- Ba3La(CN2)2F5 (space group Cm): HSE06 computed E$_{gap}$ 5.11 eV
- Mn$_{13}$Cu$_{11}$O$_{32}$ (space group R3): r²SCAN+U computed E$_{gap}$ 0.47 eV